Simulation summary

Compound & Symmetry & Case & Theory & Result \\
\hline
VSSe & #187 & ↑↓↑↓ spin stacking of (0001) planes & vdW-DF-cx & density of states within about 0.2 eV of the Fermi level 0.622 states/eV per atom; spin polarisation near the Fermi level 29.01 %; largest spin moment on one atom 0.734 μB; energy relative to the ferromagnetic start 3.20 meV per V atom \\
ReW₃S₆Se₂ & P3m1, trigonal & - & DFT (PBE) & density of states within about 0.4 eV of the Fermi level 0.238 states/eV per atom; spin polarisation near the Fermi level 20.73 %; largest spin moment on one atom 0.403 μB \\
Mn$_3$Pt & #115 & (001) plane strained biaxially by -2.25% & DFT (PBEsol) & magnetic moment 0.00 μB/atom \\
Al$_2$GaP$_2$As & #8 & - & DFT (PBE) & electron effective mass 0.18 m_e \\
Hf$_2$Zr$_3$C$_5$ & #166 & under uniaxial strain of -0.5% in the [1$\bar{1}$00] direction & PET-OMAD-S (machine-learned potential) & energy relative to the unstrained cell 0.332 meV/atom; uniaxial stress, positive in tension -1.659 GPa \\
HfGeO4 & I41/a & -1.5% uniaxial strain along [100] & HSE06@PBE & calculated smallest direct gap 5.985 eV \\
TiCo$_2$Be & #225 & - & DFT (PBEsol) & density 6.910 g/cm³; mean distance to the nearest neighbour 2.389 Å; lattice constant a 5.517 Å; mean distance from the Be site to its 8 nearest neighbours 2.389 Å \\
Na$_2$HCl & #166 & +1% equibiaxial strain in (10$\bar{1}$0), other strain components zero & PET-OMat-S+D3(BJ) (machine-learned potential) & energy relative to the unstrained cell 0.649 meV/atom; mean in-plane stress, positive in tension 0.559 GPa \\
AlGa$_2$BN$_4$ & #8 & at p = 5 GPa & DFT (PBEsol) & volume 9.5 Å³/atom \\
HfSiCSn & #156 & - & DFT-LDA & formation energy 0.36 eV/atom \\
ScZrRu$_3$Ni$_3$ & #115 & at p = 2.5 GPa & DFT (PBEsol) & lattice constant a 3.823 Å; lattice constant c 7.378 Å; density 9.479 g/cm³; mean distance to the nearest neighbour 2.637 Å; shortest distance from Ru to its first shell of neighbours 2.630 Å; longest distance from Ru to its first shell of neighbours 2.703 Å \\
TiTaSi2 & Pmm2 & on the lattice of TiMoSi2 & DFT (PBE) & density of states within about 0.2 eV of the Fermi level 0.532 states/eV per atom; mean Fermi velocity 4.867 10⁵ m/s \\